Calculated properties

Al2B2N3Sb [P3m1], at 20 GPa by DFT (PBEsol) -> near-Fermi-level density of states (DOS, window half-width ≈ 0.2 eV) 0.143 states/eV per atom
Ca2SiO4 [P21/c], -4.5% uniaxial strain along [100], other dimensions held by DFT (PBEsol) -> ΔE vs. the undeformed cell 15.57 meV atom⁻¹, axial stress under uniaxial loading (tensile positive) -8.032 GPa
W4Se5Te3 [Cm] by PBE+D3(BJ) -> a-axis lattice constant 27.04 Å, lattice constant b 3.360 Å, length of lattice vector c 5.814 Å, crystal density 9.741 g/cm3, average nearest-neighbor distance 2.585 Å, β angle of the conventional unit cell 102.4 deg
La2YAl3O9 [P-3m1], -0.8% uniaxial strain along [11-20] by PBE0@PBE -> calculated energy band gap 5.61 eV
LaHfNO2 [Pmma] by MS2 -> mh* (harmonic average over directions) 0.610 mₑ
Sn2Ge5Si [I-42m], +1% biaxial strain in the (001) plane by GFN1-xTB (tight binding) -> ΔE vs. the undeformed cell 1.336 meV atom⁻¹, avg. in-plane stress (+ = tension) 0.847 GPa
PbBaZr2O6 [P4/mmm] by DFT (PBEsol) -> calculated lowest direct bandgap 3.441 eV
KZn2Ga [F-43m] by PET-MAD-S 1.6 (machine-learned potential) (remark: doubtful: the cell is unstable against strain in DFT) -> stiffness matrix element C11 35.20 GPa, stiffness matrix element C12 24.32 GPa, stiffness matrix element C44 -61.95 GPa
InAlO3 [R3c], on the lattice of ScAlO3 by DFT (PBEsol) -> mh* (harmonic average over directions) 2.384 mₑ
ordered Sn0.375Si0.625 [Pm] by DFT (PBE) -> ΘD (elastic) 352.3 K
GaBNP [P3m1], at 10 GPa by WC -> atomic volume 11.3 Å³/atom
SbNi2AlO6 [R3] by DFT (LDA) -> conduction-band effective mass 0.35 mₑ